DFT results

formula & symmetry & case & theory & remark & E_form [eV] \\
\hline
InNbO3 & - & neutral In-on-Nb antisite in a sheet, 30-atom cell, from the pure elements & r2SCAN & - & 5.81 \\
cubic MgIrRhAl & F-43m, No. 216 & neutral Al on the Ir site, 32-atom cell, from the pure elements & r2SCAN & doubtful & 0.87 \\